ZnCd₅STe₅ in P3m1, neutral cadmium vacancy (VCd) (site 3 of 5), 36 atoms per supercell, pure elements as reference; PET-OMat-S (machine-learned potential); defect formation enthalpy ΔHf: 2.3 eV
Ti₂ZrHfSe₈, two-dimensional crystal; GW (G0W0@r2SCAN); calculated bandgap: 1.0 eV
CuSbF₆ in P3̄1c; DFT (LDA); density of states N(E) averaged over approximately EF ± 0.4 eV: 0.574 states/eV per atom
VW₃S₄Se₄ in P3m1, neutral selenium vacancy (Vac_Se) (site 3 of 4), supercell of 36 atoms; PBEsol+DMFT; long-time d-shell moment in the paramagnet (maximum over sites): 0.530 Bohr magnetons; largest instantaneous d-shell moment m_inst: 1.846 Bohr magnetons
In₅Zr₄Sc (101) in P4/mmm, 9.3 Å slab; vdW-DF3-opt2 (remark: doubtful: it includes the strain energy of another functional's geometry); surface energy per unit area: 1.6 J m⁻²
Zn₆MgO₇ in Cm, neutral oxygen vacancy (VO) (site 7 of 7), supercell of 28 atoms; DFT-HSE06; calculated largest spacing between adjacent energy levels near the Fermi level: 2.440 eV; calculated energy of the lowest unoccupied state relative to the highest occupied state: 2.440 eV
PtWNb₆ (100) in I4/mmm, 9.2 Å slab; SOGGA (remark: doubtful: it includes the strain energy of another functional's geometry); surface energy per unit area: 2.7 J m⁻²
MnZn₂AgS₄ in I4̄2m, indium substituting for zinc (InZn), 1 of 8 replaced; PBEsol+DMFT; long-time d-shell moment in the paramagnet (maximum over sites): 4.291 Bohr magnetons; largest instantaneous d-shell moment m_inst: 4.370 Bohr magnetons